Q: What does DFT (r2SCAN) give for Si: the Si(001) surface with 1 B, 2 Cl and 3 Si added, structure f8761a?
A: The E − E_start is -0.28 eV.